[DFT-HSE06] monoclinic HfO2 (P21/c), Nb on Hf's site next to S on O's site, charge 0, spin 1/2, on the O site with 3 Hf at a mean 2.08 Å, about C1 symmetry, nucleus: Nb with 6 O at 2.09 to 2.23 Å and 1 S at 2.31 Å, part of the defect and with the most spin (remark: transition-metal guests' couplings missed their lab check; much of the isotropic part may be the PAW potential's error; the PAW potential put a test molecule's isotropic part far off; the orbital term is left out, and may be large): smallest-magnitude principal value of the ⁹³Nb hyperfine tensor = -76.9 MHz, intermediate-magnitude principal value of the ⁹³Nb hyperfine tensor = -185 MHz, largest-magnitude principal value of the ⁹³Nb hyperfine tensor = -404 MHz, core-polarisation contribution to A_iso(⁹³Nb) = -46.2 MHz